SrThCl6 (R-3) | DFT (PBEsol) | softest optical mode frequency at q = 0 (negative if unstable): 48.03 cm^-1
Li2Ba2SbBi (P-6m2) | optB88-vdW | softest optical mode frequency at q = 0 (negative if unstable): 62.32 cm^-1
InB3As4 (P-4m2) | BEEF-vdW | softest optical mode frequency at q = 0 (negative if unstable): 46.16 cm^-1
TaW3Mo4 (Pmmm), (100) plane strained biaxially by -0.75% | HSE06 hybrid DFT | softest optical mode frequency at q = 0 (negative if unstable): 104.4 cm^-1
zircon-type lutetium orthovanadate, external pressure of 6 GPa | DFT (PBEsol) | softest optical mode frequency at q = 0 (negative if unstable): 44.56 cm^-1 | mean electronic dielectric constant ε∞: 4.584 | zero-frequency electronic refractive index (directional average): 2.141 | Δn (ne − no): 0.188
MgB2C2 (Pnnm) | r2SCAN meta-GGA | softest optical mode frequency at q = 0 (negative if unstable): 151.8 cm^-1 | mean electronic dielectric constant ε∞: 7.704 | zero-frequency electronic refractive index (directional average): 2.776
LaRhAl4Si2 (P4/mmm) | HSE06 hybrid DFT | softest optical mode frequency at q = 0 (negative if unstable): 93.31 cm^-1
AgCd2GaTe4 (I-42m), +1% equibiaxial strain in (001), other strain components zero | DFT (PBEsol) | softest optical mode frequency at q = 0 (negative if unstable): 34.49 cm^-1
LaCd2 (Fd-3m) | DFT (PBEsol) | softest optical mode frequency at q = 0 (negative if unstable): 67.55 cm^-1 | total EPC strength λ: 0.511 | electron mean free path at 300 K: 4.526 nm
Cs2TeO4 (cesium tellurate) (I4/mmm) | SevenNet-l3i5 (machine-learned potential) (remark: doubtful: it relaxed to a cell whose proportions differ from the given one's by over 8%) | softest optical mode frequency at q = 0 (negative if unstable): 59.83 cm^-1
Ba3Au2Cd2As4 (P-3m1) | r2SCAN meta-GGA | softest optical mode frequency at q = 0 (negative if unstable): 32.92 cm^-1
GaS (gallium(II) sulfide) (R-3m), +2.25% shear, axes [11-20] and [0001] | r2SCAN+D3(BJ) | softest optical mode frequency at q = 0 (negative if unstable): 75.41 cm^-1